Simulation summary

Formula & Space group & Case & Method & Remark & Result \\
\hline
InGa3N2As2 & P3m1 & (11-20) surface, 5.4 Å film & DFT (PBEsol) & - & ionization potential 5.09 eV \\
trigonal Ga$_2$SrYZn$_2$ & P$\bar{3}$m1 & (11$\bar{2}$0)-oriented surface, 8.9 Å slab & mBEEF & - & vacuum work function 3.65 eV \\
rhombohedral Sc$_2$SeSi & R$\bar{3}$m & (10$\bar{1}$0)-oriented surface, 10.9 Å slab & HSE12s & - & vacuum work function 3.74 eV \\
orthorhombic BiLa$_2$O$_2$ & Fmmm & - & DFT (PBEsol) & - & average volume per atom 22.8 Å3/atom \\
trigonal Ge$_2$Se$_2$SnTe & P3m1 & Sb substituting for Ge (site 2 of 4), 1 of 12 replaced & DFT-LDA & - & substitutional energy 0.57 eV \\
orthorhombic nickel bismuthide & Cmcm & (100)-oriented surface, 5.5 Å slab & DFT-LDA & doubtful & electronic DOS in a window of about ±0.2 eV centered on the Fermi energy 0.572 states/eV per atom \\
trigonal Cu$_5$Ni & P$\bar{3}$m1 & (11$\bar{2}$0)-oriented surface, 3.8 Å slab & HSE12s & doubtful: it includes the strain energy of another functional's geometry & surface energy σ 1.34 J/m2 \\
hexagonal GaO$_3$Y & P6$_3$cm & Pb substituting for Ga, 1 of 6 replaced & rVV10 & doubtful: the moment doesn't fit the electron count, so bands are partly filled on this k-mesh & computed largest energy gap near the Fermi level 1.538 eV; computed gap between the highest occupied and lowest unoccupied levels 0.000 eV \\
IrRh8 & I4/mmm & (001) surface, 3.8 Å film & mTASK & - & vacuum work function 4.73 eV \\
tetragonal Hg$_4$Mg$_2$MnTe$_8$Zn & I$\bar{4}$2m & - & PBEsol+DMFT & - & max. long-lived d moment (PM state) 4.823 μ_B; largest instantaneous d-shell magnetic moment 4.842 μ_B \\
orthorhombic Hg$_2$S$_5$Zn$_3$ & Imm2 & (100)-oriented surface, 5.9 Å slab & hybrid DFT (HSE06) & - & surface energy σ 0.36 J/m2 \\
trigonal GePd$_3$Pt$_3$Si$_2$ & P3 & - & DFT (r2SCAN) & - & unit cell dimension a 6.487 Å; c lattice constant 3.625 Å \\